Simulation summary

InCdCsCl6 (P312) was studied in HSE06, where its calculated E_gap equals 5.10 eV.